{"compound": "isolated slab with 12 metal-atom layers built from bulk ferroelectric Pca21 HfO₂ in the (011) orientation", "system": "Ps along c, 1 × (F⁻ adsorbed on the + face, F replacing O on the − face) per cell of area 37 Å²", "method": "r2SCAN+rVV10", "remark": "not checked against measurements; the k-mesh can miss a band edge", "ionization energy at the positive polar face [eV]": 8.21, "ionization energy (IE) at the face with negative polarization charge [eV]": 5.95, "electron affinity (positive polarization face) [eV]": 4.15, "electron affinity (negative polarization face) [eV]": 1.88, "computed Eg (counting any surface states) [eV]": 4.06}
{"compound": "isolated slab with 6 metal-atom layers built from bulk ferroelectric Pca21 ZrO₂ in the (010) orientation", "system": "polar axis along c, 1 O per surface replaced by 2 F each, per 27 Å² cell", "method": "r2SCAN+rVV10", "remark": "not checked against measurements; the k-mesh can miss a band edge", "E_vac − E_VBM averaged over both surfaces [eV]": 8.90, "electron affinity E_vac − EC (avg. of both sides) [eV]": 4.44, "computed Eg (counting any surface states) [eV]": 4.46}
{"compound": "unsupported (100) nanosheet comprising 6 cationic layers of m-Hf₀.₅Zr₀.₅O₂ (P21/c)", "system": "1 HF adsorbed on each side of the slab per 27 Å² cell, alternating Hf and Zr cation planes", "method": "HSE06 on r2SCAN+rVV10 geometries", "remark": "not checked against measurements; sensitive to the arrangement of H; the k-mesh can miss a band edge", "E_vac − E_VBM averaged over both surfaces [eV]": 9.12, "electron affinity E_vac − EC (avg. of both sides) [eV]": 3.62, "computed Eg (counting any surface states) [eV]": 5.50}